{"formula": "ordered Mg0.75Zn0.25Se", "sg": "#8", "xc": "MACE-MPA-0 (machine-learned potential)", "Debye temperature ΘD from the average sound velocity [K]": 256.7}
{"formula": "BeAl2SiP4", "sg": "#121", "xc": "GGA-PBEsol", "Debye temperature ΘD from the average sound velocity [K]": 595.2}
{"formula": "ScRhCu2", "sg": "#139", "xc": "GGA-PBEsol", "Debye temperature ΘD from the average sound velocity [K]": 392.5}
{"formula": "Cu2ZnHfSe4", "sg": "I-4", "xc": "GGA-PBEsol", "Debye temperature ΘD from the average sound velocity [K]": 189.1}
{"formula": "TaWRu4", "sg": "Cmmm", "xc": "r2SCAN meta-GGA", "Debye temperature ΘD from the average sound velocity [K]": 334.9}
{"formula": "Hf4Ge3C", "sg": "Pm-3m", "xc": "PET-OMAD-S (machine-learned potential)", "Debye temperature ΘD from the average sound velocity [K]": 339.0}
{"formula": "Na2La2SSe3", "sg": "P3m1", "xc": "GGA-PBEsol", "Debye temperature ΘD from the average sound velocity [K]": 205.8}
{"formula": "CaPd2Sn", "sg": "#166", "xc": "HSE06 hybrid DFT", "Debye temperature ΘD from the average sound velocity [K]": 244.8}
{"formula": "ScHfIrAg", "sg": "#216", "xc": "GGA-PBEsol", "Debye temperature ΘD from the average sound velocity [K]": 234.4}
{"formula": "Na2HfO3", "sg": "#15", "xc": "GGA-PBEsol", "Debye temperature ΘD from the average sound velocity [K]": 327.8}
{"formula": "TiNbCu4Al2", "sg": "#25", "xc": "GGA-PBEsol", "Debye temperature ΘD from the average sound velocity [K]": 434.5}
{"formula": "Cs2GeCl5I", "sg": "#107", "xc": "GGA-PBEsol", "Debye temperature ΘD from the average sound velocity [K]": 133.7}
{"formula": "W5Ru3", "sg": "Pm", "xc": "GGA-PBEsol", "Debye temperature ΘD from the average sound velocity [K]": 337.5}
{"formula": "Sr3VPO8", "sg": "#160", "xc": "GGA-PBEsol", "Debye temperature ΘD from the average sound velocity [K]": 409.0}
{"formula": "In6P5Sb", "sg": "#21", "xc": "PET-MAD-S 1.6 (machine-learned potential)", "Debye temperature ΘD from the average sound velocity [K]": 263.4}
{"formula": "PbSiTeO6", "sg": "#149", "xc": "GGA-PBEsol", "Debye temperature ΘD from the average sound velocity [K]": 418.9}
{"formula": "AgAlSiS4", "sg": "I-4", "xc": "GGA-PBEsol", "Debye temperature ΘD from the average sound velocity [K]": 296.2}
{"formula": "Na2MgSnTe4", "sg": "#10", "xc": "GGA-PBEsol", "Debye temperature ΘD from the average sound velocity [K]": 185.0}
{"formula": "ordered Cd0.5Zn0.5S0.25Se0.75", "sg": "#38", "xc": "PET-MAD-S 1.6 (machine-learned potential)", "Debye temperature ΘD from the average sound velocity [K]": 232.5}
{"formula": "La6SbAs3Se2", "sg": "#5", "xc": "GGA-PBEsol", "Debye temperature ΘD from the average sound velocity [K]": 269.3}
{"formula": "ZrWSn2Se8", "sg": "C2/m", "xc": "PET-MAD-S 1.6 (machine-learned potential)", "Debye temperature ΘD from the average sound velocity [K]": 204.1}
{"formula": "VFeCoSn", "sg": "#216", "xc": "GGA-PBEsol", "Debye temperature ΘD from the average sound velocity [K]": 373.8}
{"formula": "ordered Zn0.4Cd0.6S0.6Se0.4", "sg": "#160", "xc": "GGA-PBEsol", "Debye temperature ΘD from the average sound velocity [K]": 231.8}
{"formula": "KBa2TaO5", "sg": "#71", "xc": "GGA-PBEsol", "Debye temperature ΘD from the average sound velocity [K]": 283.7}
{"formula": "Na2Li2SrP2", "sg": "#166", "xc": "GGA-PBEsol", "Debye temperature ΘD from the average sound velocity [K]": 418.6}
{"formula": "KNa2BiBr6", "sg": "#146", "xc": "DFT-LDA", "Debye temperature ΘD from the average sound velocity [K]": 115.9}
{"formula": "La3InS6", "sg": "#146", "xc": "GGA-PBEsol", "Debye temperature ΘD from the average sound velocity [K]": 210.7}
{"formula": "Rb4ZnAs2", "sg": "#166", "xc": "GGA-PBEsol", "Debye temperature ΘD from the average sound velocity [K]": 139.8}
{"formula": "BaSrCa2Sb2O", "sg": "#107", "xc": "GGA-PBEsol", "Debye temperature ΘD from the average sound velocity [K]": 269.5}
{"formula": "Ti4Si3C", "sg": "#221", "xc": "PET-MAD-S 1.6 (machine-learned potential)", "Debye temperature ΘD from the average sound velocity [K]": 583.6}
{"formula": "HfGe3Si2N8", "sg": "#160", "xc": "GGA-PBEsol", "Debye temperature ΘD from the average sound velocity [K]": 655.5}
{"formula": "InGa5ScN7", "sg": "#160", "xc": "GGA-PBEsol", "Debye temperature ΘD from the average sound velocity [K]": 497.9}